{"formula": "NiPtGa", "sg": "P63/mmc", "xc": "DFT (r2SCAN)", "volume [Å³/atom]": 13.1}
{"formula": "Al₃CuY₄", "sg": "P4/mmm", "xc": "DFT (r2SCAN)", "interband ε2 (0.5 eV)": 33, "interband ε2 (0.75 eV)": 26, "interband ε2 (1 eV)": 25, "interband ε2 (1.25 eV)": 32, "interband ε2 (1.5 eV)": 26, "interband ε2 (2 eV)": 22}
{"formula": "KZnO₂Cl₃", "sg": "P2₁/c", "xc": "r2SCAN+rVV10", "energy above hull [meV/atom]": 29, "cohesive energy [eV/atom]": 3.03, "density [g/cm³]": 2.28}
{"formula": "BiAg₄Sb", "sg": "F4̄3m", "xc": "DFT (r2SCAN)", "wavelength (dip in reflectance) [nm]": 450, "reflectance (dip in reflectance) [%]": 57}
{"formula": "hcp scandium", "xc": "DFT (r2SCAN)", "unscreened plasma energy of free electrons [eV]": 3.18, "least unscreened plasma energy over polarisations [eV]": 2.80, "lowest plasmon [eV]": 6.99, "sunlight absorbed by an opaque piece [%]": 46, "daylight through a 10 nm film [%]": 24, "width of hyperbolic range [eV]": 0.00}
{"formula": "HfBaSi₃O₉", "sg": "P6̄c2", "xc": "r2SCAN shifted to the HSE06 gap", "refractive index at long wavelengths": 1.66, "electronic permittivity": 2.74, "refractive index at 589 nm": 1.67, "birefringence at long wavelengths": 0.003, "birefringence at 589 nm": 0.002, "Abbe number": 66}
{"formula": "Cu₃AgO₂", "sg": "R3̄m", "xc": "DFT (r2SCAN)", "volume [Å³/atom]": 14.1}
{"formula": "IrK₄H₆", "sg": "Im3̄m", "xc": "DFT (r2SCAN)", "field gradient's asymmetry (H)": 0.00, "quadrupole coupling size (H) [MHz]": 0.078, "highest NQR line (H) [MHz]": 0.059}
{"formula": "La₆Sb₅S", "sg": "C2/m", "xc": "r2SCAN+rVV10", "volume [Å³/atom]": 33.2}
{"formula": "Pd5AuP", "sg": "P4/mmm", "xc": "DFT (r2SCAN)", "unscreened plasma energy of free electrons [eV]": 4.17, "least unscreened plasma energy over polarisations [eV]": 3.57, "plasmonic quality −ε1/ε2 at 633 nm": 0.26, "sunlight absorbed by an opaque piece [%]": 38, "daylight through a 10 nm film [%]": 27, "width of hyperbolic range [eV]": 0.00}
{"formula": "PdBiSb", "sg": "F-43m", "xc": "r2SCAN+rVV10", "absorption of a small sphere in water (400 to 700 nm) [μm²/μm³]": 14, "absorption of a small sphere in water (700 to 1350 nm) [μm²/μm³]": 3.0}
{"formula": "In₂ZnMg₆", "sg": "P6̄2m", "xc": "DFT (r2SCAN)", "electrons per atom (filled shells, Zn 3d)": 10, "band centre from the Fermi level (filled shells, Zn 3d) [eV]": -7.59, "electrons per atom (filled shells, In 5s)": 1.6, "band centre from the Fermi level (filled shells, In 5s) [eV]": -5.65, "electrons per atom (filled shells, In 5p)": 3.5, "band centre from the Fermi level (filled shells, In 5p) [eV]": -2.55}
{"formula": "RbSbS₂", "sg": "P1̄", "xc": "r2SCAN+rVV10", "electron mass (at 3° from b) [m_e]": 0.31, "electron mass (at 3° from the normal to the bc plane) [m_e]": 5.1, "electron mass (at 9° from c) [m_e]": 6.3}
{"formula": "Zn₄Sr₂Ba", "sg": "Immm", "xc": "DFT (r2SCAN)", "remark": "metallic, and in good metals electrons carry most of the heat", "bulk over shear modulus": 3.35, "longitudinal sound speed [km/s]": 2.92, "transverse sound speed [km/s]": 1.35, "mean sound speed [km/s]": 1.52, "Debye temperature [K]": 146, "minimum lattice thermal conductivity [W/(m K)]": 0.32}
{"formula": "MnSbO", "sg": "P4/nmm", "xc": "r2SCAN+rVV10", "largest spin moment within a sphere [μB]": 3.71, "best other order less best altermagnet [meV per magnetic atom]": -159}
{"formula": "VAlMg₃₀O₃₂", "sg": "P4/mmm", "xc": "r2SCAN+U", "electron mass (in the ab plane) [m_e]": 0.76, "electron mass (along c) [m_e]": 1.0}
{"formula": "La6C2NS3", "sg": "C2/m", "xc": "DFT (r2SCAN)", "mean Bader basin volume (La) [Å³]": 21.6, "mean Bader basin volume (C) [Å³]": 21.5, "mean Bader basin volume (N) [Å³]": 18.7, "mean Bader basin volume (S) [Å³]": 28.2}
{"formula": "Ag₆LaBa₂", "sg": "P6/mmm", "xc": "DFT (r2SCAN)", "volume [Å³/atom]": 27.8}
{"formula": "Al₆HfLi", "sg": "P4/mmm", "xc": "DFT (r2SCAN)", "electrons per atom (filled shells, Hf 5d)": 3.5, "band centre from the Fermi level (filled shells, Hf 5d) [eV]": -2.76, "electrons per atom (filled shells, Al 3p)": 2.2, "band centre from the Fermi level (filled shells, Al 3p) [eV]": -3.90}
{"formula": "CuIrSc₂", "sg": "P4/mmm", "xc": "DFT (r2SCAN)", "states at the Fermi level [per eV per atom]": 0.54}
{"formula": "RbAtF2", "sg": "R-3m", "xc": "hybrid DFT (HSE06)", "theoretical band gap [eV]": 2.75}
{"formula": "SrSnSe2", "sg": "P4/mmm", "xc": "r2SCAN+rVV10", "distance to the next valence band [eV]": 2.16}
{"formula": "Fe₂Pb₃F₁₂", "sg": "P1̄", "xc": "r2SCAN+U", "net magnetic moment [μB/atom]": 0.00}
{"formula": "K2Zn2O3", "sg": "P21/c", "xc": "DFT (r2SCAN)", "mean Bader basin volume (K) [Å³]": 17.9, "mean Bader basin volume (Zn) [Å³]": 11.2, "mean Bader basin volume (O) [Å³]": 15.1}